At the DFT (PBEsol) level, Mg2Ni (space group I4/mcm) shows a formation energy from the elements of -0.1 eV/atom. When Mg2Ni (hexagonal, P6222) is measured, the formation enthalpy is -12.4 kcal/mol (298 K).

According to DFT (PBEsol), La2Pb2SO3Cl2 (space group Pm, No. 6) has a formation energy from the elements of -2.1 eV/atom.

At the r2SCAN meta-GGA level, Al4RhNi (space group I422, No. 97) shows a formation energy from the elements of -0.6 eV/atom.

At the vdW-DF2 level, Sr2Ga2Si2PN5 (space group P1, No. 1) (remark: doubtful: it includes the strain energy of another functional's geometry) shows a formation energy from the elements of -0.9 eV/atom.

According to DFT (PBEsol), MgLa2VO6 (space group R-3) has a formation energy from the elements of -3.1 eV/atom.

According to rSCAN, In2AlGaSe4 (space group Cm, No. 8) (remark: doubtful: it includes the strain energy of another functional's geometry) has a formation energy from the elements of -0.7 eV/atom.

According to BLYP, InAlNSb (space group P3m1, No. 156) has a formation energy from the elements of -0.1 eV/atom.

According to DFT-LDA, Ti2InAlC (space group P4/mmm, No. 123) has a formation energy from the elements of -0.4 eV/atom.

At the SG4 level, Mg3Ir2RhGa3 (space group P-62m) shows a formation energy from the elements of -0.5 eV/atom.

At the PET-MAD-S 1.6 (machine-learned potential) level, Ag2InScSe3S (space group P1) shows a formation energy from the elements of -0.9 eV/atom.

According to DFT-LDA, In2AlGaN3Sb (space group Pm) (remark: doubtful: it includes the strain energy of another functional's geometry) has a formation energy from the elements of -0.3 eV/atom.

According to HSE06 hybrid DFT, Ta3Co2Rh3 (space group Cmmm, No. 65) has a formation energy from the elements of -0.3 eV/atom.

According to r2SCAN meta-GGA, Lu2NSeF (space group C2/m, No. 12) has a formation energy from the elements of -2.6 eV/atom.

At the r2SCAN meta-GGA level, Hg3Mg3ZnSe7 (space group R3, No. 146) shows a formation energy from the elements of -0.8 eV/atom.

At the optB88-vdW level, Ga3AlN2As2 (space group P3m1) shows a formation energy from the elements of -0.3 eV/atom.

According to TM, Zr3WN4 (space group Pmm2, No. 25) (remark: doubtful: it includes the strain energy of another functional's geometry) has a formation energy from the elements of -1.4 eV/atom.

According to MACE-MPA-0 (machine-learned potential), CuSnTe2 (space group R-3m) has a formation energy from the elements of -0.1 eV/atom.

According to DFT (PBEsol), Zr4RhIn (space group P4/mmm, No. 123) has a formation energy from the elements of -0.4 eV/atom.

According to HSE06 hybrid DFT, BaTiP2O8 (space group P-3m1, No. 164) has a formation energy from the elements of -2.9 eV/atom.

According to DFT (PBEsol), CdBeSSe (space group P-4m2, No. 115) has a formation energy from the elements of -0.7 eV/atom.

At the AM05 level, AgHg2BSe4 (space group I-4, No. 82) shows a formation energy from the elements of -0.1 eV/atom.

According to DFT-LDA, KRbMgZn2Se4 (space group Cm) has a formation energy from the elements of -1.1 eV/atom.

At the DFT-LDA level, AuAlS2 (space group P42/m, No. 84) (remark: doubtful: it includes the strain energy of another functional's geometry) shows a formation energy from the elements of -0.7 eV/atom.

At the DFT (PBEsol) level, ZnTlAsSe (space group R3m, No. 160) shows a formation energy from the elements of -0.2 eV/atom.

At the DFT-LDA level, ZrIn2Ga (space group I4/mmm, No. 139) shows a formation energy from the elements of -0.4 eV/atom.

At the TPSS level, Mg2Ga (space group P-62m) (remark: doubtful: it includes the strain energy of another functional's geometry) shows a formation energy from the elements of -0.2 eV/atom. When Mg2Ga (P-62c) is measured, the formation enthalpy is -27.2 kJ/mol, or -0.0941 eV/atom (derived from measured fusion and liquid mixing enthalpies, fusion and mixing calorimetry).

According to MACE-MPA-0 (machine-learned potential), Cs4Cu4Te3Se (space group Cm, No. 8) has a formation energy from the elements of -0.6 eV/atom.

According to DFT-LDA, Ga5P3Se3 (space group Pmm2) (remark: doubtful: it includes the strain energy of another functional's geometry) has a formation energy from the elements of -0.5 eV/atom.

At the HSE06 hybrid DFT level, In5As2Sb3 (space group R3m) shows a formation energy from the elements of -0.3 eV/atom.

At the rMS-RPBEl level, δ-YH2 (space group Fm-3m) shows a formation energy from the elements of -0.7 eV/atom. When it is measured, the formation enthalpy is -226 kJ/mol (from hydrogen-saturated metal and H2 gas, van't Hoff plot).

At the MACE-MPA-0 (machine-learned potential) level, Sc3Pt2Mg (space group P4/mmm, No. 123) shows a formation energy from the elements of -0.9 eV/atom.

According to RPA@r²SCAN, WVN (space group P3m1) has a formation energy from the elements of -0.4 eV/atom.